DFT results

We ran PET-OMat-S (machine-learned potential) on NaLiSe$_{2}$ (space group P3m1, trigonal) (P3m1 atomic arrangement with 25% mixed pairs) and found that its ΔE$_{f}$ is -0.84 eV/atom.
We ran revPBE on Pb$_{6}$Se$_{5}$Te (space group P3m1, trigonal) (remark: doubtful: it includes the strain energy of another functional's geometry) and found that its ΔE$_{f}$ is -0.47 eV/atom.
When ZrRuN$_{2}$ (space group R$\bar{3}$m, rhombohedral) is calculated with DFT (r2SCAN) (remark: doubtful: it includes the strain energy of another functional's geometry), the ΔE$_{f}$ is -0.93 eV/atom.
We ran DFT-PBEsol on Sn$_{3}$PbSeS$_{3}$ (space group Imma, orthorhombic) and found that its ΔE$_{f}$ is -0.48 eV/atom.
When In$_{2}$GaSb$_{3}$ (space group Imm2, orthorhombic) is calculated with PET-OMat-S (machine-learned potential), the ΔE$_{f}$ is -0.11 eV/atom.
We ran AM05 on Sc2InN3 (space group I4/mmm) (remark: doubtful: it includes the strain energy of another functional's geometry) and found that its ΔE$_{f}$ is -1.38 eV/atom.
We ran DFT (LDA) on In$_{2}$Al$_{2}$GaAs$_{5}$ (space group C2, monoclinic) (remark: doubtful: it includes the strain energy of another functional's geometry) and found that its ΔE$_{f}$ is -0.33 eV/atom.
We ran PET-OMAD-S (machine-learned potential) on Al$_{3}$PAs$_{2}$ (space group I$\bar{4}$m2, tetragonal) and found that its ΔE$_{f}$ is -0.47 eV/atom.
We ran DFT-PBEsol on Ca$_{2}$LaTaN$_{4}$ (space group I$\bar{4}$m2, tetragonal) and found that its ΔE$_{f}$ is -1.25 eV/atom.
When In$_{2}$AlNSb$_{2}$ (space group I$\bar{4}$m2, tetragonal) is calculated with DFT (LDA), the ΔE$_{f}$ is 0.07 eV/atom.
We ran PET-OMAD-S (machine-learned potential) on Cd$_{2}$SSe (space group R$\bar{3}$m, rhombohedral) and found that its ΔE$_{f}$ is -0.50 eV/atom.
We ran DFT-PBEsol on CuAuZn$_{2}$Ge$_{2}$ (space group R3m, rhombohedral) and found that its ΔE$_{f}$ is -0.03 eV/atom.